DFT results

GaxIn1−xSb (x = 0.244) (space group F-43m), random solid solution by HSE → calculated band gap with SOC 0.18 eV, calculated bandgap bowing coefficient b 0.41 eV
ZrVSi (space group P4/nmm), neutral Si vacancy, Si-rich by r²SCAN → formation enthalpy 4.28 eV
MnSnVF6 (space group P-31c), (10-10) surface, ending in half a plane of Sn2F4 over MnV, from the bulk band edges by r2SCAN+U → ionization potential 3.94 eV
Pt5GaP (space group P4/mmm), (001) surface, ending in half a plane of P over 2 Pt by r²SCAN → isotropic part of the surface stress tensor (positive for tension) 1.9 N/m
hafnium trisulphide (space group Cmcm), fluorine-on-sulfur substitution (FS), Wyckoff position 4c at (0, 0.72, 0.25) by r2SCAN+rVV10 with HSE06 band edges → no-phonon line energy for hole trapping by the defect in charge state -1 0.96 eV, reorganisation energy λ for hole capture by a centre of charge -1 0.56 eV, mean energy of the phonons coupled to hole capture by a centre of charge -1 18 meV, lower limit of the Huang-Rhys parameter for hole capture at q = -1 30.4, classical NMP hole-capture barrier (initial charge state -1) 0.07 eV
Mg3SeS2 (space group Immm), chlorine-on-sulfur substitution (ClS), under the most favorable growth conditions for the defect by r2SCAN with HSE06 band edges (remark: further charges may be stable) → E_f(q = +1, EF = E_VBM) -2.08 eV, E_f(q = 0, EF = E_VBM) 1.12 eV
Ga2V3O8(0 1 0) slab (space group Cmce), O-terminated, with V beneath by r²SCAN → isotropic part of the surface stress tensor (positive for tension) -2.5 N/m
CaNi4O8 (space group R-3m) by r2SCAN+U → magnetization M 0.00 μB/atom
ZrMnSi(1 0 0) slab (space group Pnma), Zr-terminated, with Mn beneath by r²SCAN → sphere-integrated magnetic moment of the topmost manganese atoms 3.70 μB
ordered Ga0.125Al0.875N (space group Cm), nitrogen-on-gallium antisite defect (NGa) by HSE → (+2/+1) double donor level above the valence band 1.29 eV, (+2/+1) double donor level below the conduction band 3.94 eV, (+1/0) donor level above the valence band 2.18 eV, donor ionization energy (+1/0) 3.05 eV, acceptor ionization energy (0/-1) 2.92 eV, (0/-1) acceptor level below the conduction band 2.31 eV
Y5Ge3O(10-10) slab (space group P6_3/mcm), Ge-terminated, with Y beneath by r²SCAN → outward relaxation of surface Ge atoms relative to the slab center -0.07 Å
bismuth oxysulphide(1 0 1) slab (space group I4/mmm), Bi-terminated, with O beneath, from the bulk band edges by r²SCAN → ionization potential 4.50 eV
NdPt2 (space group Fd-3m), (111) surface, ending in half a plane of Pt over Nd by r²SCAN → isotropic part of the surface stress tensor (positive for tension) 2.4 N/m
zinc-blende gallium monophosphide (space group F-43m), vacant phosphorus site (VP) by r2SCAN with HSE06 band edges (remark: further charges may be stable) → no-phonon line energy for hole trapping by the defect in charge state 0 1.19 eV, reorganisation energy λ for hole capture by a centre of charge 0 0.39 eV, mean energy of the phonons coupled to hole capture by a centre of charge 0 20 meV, lower limit of the Huang-Rhys parameter for hole capture at q = 0 19.4, classical NMP hole-capture barrier (initial charge state 0) 0.41 eV, vertical emission energy for radiative hole capture by the 0 state 0.80 eV
bulk 2H-moly disulfide, N(i) migration, 1- charge state by RPA+ on r2SCAN's orbitals (remark: this method missed its lab check) → diffusion barrier in the (0 0 1) plane 2.58 eV
NiNb3S6(0001) slab (space group P6_322), terminated by half a plane of Ni, with 3 S beneath by r²SCAN → isotropic part of the surface stress tensor (positive for tension) -0.2 N/m
ordered Cu2Hg0.6Zn0.4SnS4(1 1 -4) slab (space group C2), Cu10S10-terminated, with Hg3Zn2Sn5S10 beneath and, on the other side, Hg3Zn2Sn5S10-terminated, with Cu10S10 beneath by r²SCAN → surface energy γ̄ (mean of top and bottom surfaces) 0.48 J/m^2, tensile surface stress averaged over both faces and all in-plane directions 0.6 N/m
SiC, Cr migration by the interstitial mechanism, 4H, charge +1, unpaired electrons: 1 by RPA+ on HSE06's orbitals (remark: If the spin changes on the way, to 3 unpaired electrons, the barrier in r2SCAN could be as low as 3.01 eV; If the spin changes on the way, to 3 unpaired electrons, the barrier in HSE06 could be as low as 3.01 eV; If the spin changes on the way, to 5 unpaired electrons, the barrier in r2SCAN in the smaller cell could be as low as 3.12 eV; this method missed its lab check) → diffusion barrier in the (0 0 1) plane 3.50 eV
Na2Li2B2O5 (space group Cmcm), (001) surface, ending in half a plane of Na over Li, from the bulk band edges by r²SCAN → EA -0.94 eV
Mg2PdIn(1 0 0) slab (space group P4/mmm), terminated by half a plane of PdIn, with 2 Mg beneath by r²SCAN → workfunction 3.92 eV
xenotime erbium(III) phosphate, vacant erbium site (VEr) by r2SCAN with HSE06 band edges → emission bandwidth at 300 K for electron capture by a center of charge -2 0.81 eV
Sr2P4O12·6H2O(1 0 0) slab (space group P-1), Sr-terminated, with O beneath by r²SCAN → isotropic part of the surface stress tensor (positive for tension) 0.1 N/m
Ca5P8 (space group C2/m), hydrogen interstitial defect (H(i)), under the most favorable growth conditions for the defect by r2SCAN with HSE06 band edges → E_f(q = +1, EF = E_VBM) 0.19 eV, E_f(q = -1, EF = E_VBM) 3.06 eV
Hg2PBrCl (space group C2/m), self-trapped hole by r2SCAN+rVV10 → stabilisation energy of the self-trapped state 0.10 eV, level position above the VBM 1.08 eV, energy cost of the lattice distortion 0.98 eV
Cu2ZnGeTe3S (space group Cm), vacant zinc site (VZn) by r2SCAN+rVV10 with HSE06 band edges → acceptor ionization energy (0/-1) 0.05 eV, (0/-1) acceptor level below the conduction band 0.44 eV, (-1/-2) double acceptor level above the valence band 0.18 eV, (-1/-2) double acceptor level below the conduction band 0.31 eV
V6CoGa (space group Pm-3), (111) surface, ending in Ga over 3 V by r²SCAN → workfunction 4.16 eV
monoclinic zirconium(IV) oxide, tantalum-on-zirconium substitution complexed with an yttrium-on-zirconium substitution (TaZr–YZr) by HSE → (+1/0) donor level above the valence band 0.34 eV, donor ionization energy (+1/0) 4.87 eV, acceptor ionization energy (0/-1) 4.74 eV, (0/-1) acceptor level below the conduction band 0.46 eV
rubidium chlorochromate(0 0 1) slab (space group P2_1/c), O-terminated, with RbCrCl beneath, from the bulk band edges by HSE → ionization potential 8.50 eV
Bi6HfO8(PO4)2 (space group C2), fluorine-on-oxygen substitution (FO), Wyckoff position 2b at (0, 0.76, 0.5), most favourable chemical potential limit for the defect by r2SCAN with HSE06 band edges → defect formation energy with EF halfway between the VBM and CBM -0.11 eV
YBO2Te (space group Cmc21), (100) surface, ending in YBO2Te over YBO2Te, from the bulk band edges by r²SCAN → ionization potential 4.31 eV
FeCo3Ga2(0001) slab (space group P-3m1), Ga-terminated, with Co and Ga beneath by r²SCAN → workfunction 4.79 eV
ordered GeSe0.5S0.5 (space group Pmc2_1), selenium-on-sulfur antisite defect (SeS), under the most favorable growth conditions for the defect by r2SCAN+rVV10 with HSE06 band edges → defect formation energy with EF halfway between the VBM and CBM 0.07 eV